Computed values

Task: estimate the r2SCAN+rVV10 result for C<sub>17</sub>H<sub>12</sub>ClN<sub>3</sub>O<sub>5</sub> (space group P-1).
Answer: mean electron mass 25.00 m_e

Q: What does r²SCAN give for K<sub>2</sub>Al(SO<sub>4</sub>)F<sub>3</sub> (space group Pbcn)?
A: The mean electron mass is 0.55 m_e.

Task: estimate the r²SCAN result for BaAl2Ti2O8 (space group P-3).
Answer: mean electron mass 10.00 m_e

Q: What does r²SCAN give for LaHfSbO<sub>6</sub> (space group P312)?
A: The mean electron mass is 0.58 m_e.

Q: What does r2SCAN+rVV10 give for Cs2Na3Cl5 (space group Immm)?
A: The mean electron mass is 0.59 m_e.

Q: What does r²SCAN give for Tl<sub>2</sub>CaPbO<sub>6</sub> (space group R3)?
A: The mean electron mass is 0.21 m_e.

Task: estimate the r2SCAN+rVV10 result for C<sub>14</sub>H<sub>26</sub>N<sub>2</sub>O<sub>12</sub>Zn (space group P-1).
Answer: mean electron mass 5.60 m_e

Q: What does r²SCAN give for La<sub>6</sub>Ti<sub>3</sub>S<sub>14</sub> (space group P3)?
A: The mean electron mass is 9.30 m_e.

Q: What does r²SCAN give for Sr2ZnPoO6 (space group C2/m)?
A: The mean electron mass is 0.48 m_e.

Q: What does r2SCAN+rVV10 give for Rb2AgAuCl6 (space group I4/mmm)?
A: The mean electron mass is 0.35 m_e.

Task: estimate the r2SCAN+rVV10 result for CsSrNdBr<sub>6</sub> (space group P-31c).
Answer: mean electron mass 11.00 m_e

Q: What does r2SCAN+rVV10 give for C24H34Cl4N2O4Ti (space group P-1)?
A: The mean electron mass is 5.90 m_e.

Task: estimate the r²SCAN result for Ca2SnRuO6 (space group P21/c).
Answer: mean electron mass 4.60 m_e

Q: What does r2SCAN+rVV10 give for CaMgTe<sub>2</sub> (space group Pmmn)?
A: The mean electron mass is 0.45 m_e.

Task: estimate the r2SCAN+U result for Mn<sub>3</sub>Al<sub>4</sub>Cr<sub>2</sub>O<sub>12</sub> (space group C2/m).
Answer: mean electron mass 3.20 m_e

Task: estimate the r²SCAN result for Ba3Y2O5F2 (space group I4/mmm).
Answer: mean electron mass 0.56 m_e

Q: What does r²SCAN give for CaHoCuS<sub>3</sub> (space group Cmcm)?
A: The mean electron mass is 0.71 m_e.

Q: What does r²SCAN give for Li<sub>4</sub>PtRuO<sub>6</sub> (space group C2)?
A: The mean electron mass is 7.60 m_e.

Task: estimate the r²SCAN result for TlSbO<sub>4</sub> (space group Cmmm).
Answer: mean electron mass 0.17 m_e

Q: What does HSE give for CaCu<sub>3</sub>V<sub>4</sub>O<sub>12</sub> (space group R-3)?
A: The mean electron mass is 1.00 m_e.

Q: What does r²SCAN give for RbV2IO8 (space group C2/m)?
A: The mean electron mass is 1.10 m_e.

Task: estimate the r²SCAN result for Ba3ScAl2O8 (space group C2/m).
Answer: mean electron mass 2.80 m_e

Task: estimate the r²SCAN result for Ag2CuAuF6 (space group P-1).
Answer: mean electron mass 4.40 m_e

Task: estimate the r²SCAN result for CaPt3O6 (space group Cmmm).
Answer: mean electron mass 2.20 m_e

Q: What does r2SCAN+rVV10 give for MgSbS<sub>2</sub>Cl (space group C2/m)?
A: The mean electron mass is 0.48 m_e.

Task: estimate the r2SCAN+U result for LiLa2Fe2Po2O12 (space group P3).
Answer: mean electron mass 1.70 m_e

Q: What does r2SCAN+rVV10 give for RbCuCl<sub>4</sub> (space group C2/c)?
A: The mean electron mass is 2.70 m_e.

Q: What does r2SCAN+rVV10 give for C3H3AgN2O3S (space group P21/c)?
A: The mean electron mass is 1.80 m_e.

Q: What does r2SCAN+rVV10 give for Rb<sub>2</sub>HfAs<sub>2</sub>S<sub>6</sub> (space group P-3)?
A: The mean electron mass is 2.40 m_e.

Task: estimate the r2SCAN+U result for Sr<sub>2</sub>Mn(CO<sub>3</sub>)F<sub>5</sub> (space group P2<sub>1</sub>/c).
Answer: mean electron mass 20.00 m_e

Q: What does r²SCAN give for CsGe (space group I4<sub>1</sub>/acd)?
A: The mean electron mass is 0.65 m_e.

Q: What does r2SCAN+rVV10 give for C5H7FO4 (space group P21/c)?
A: The mean electron mass is 8.80 m_e.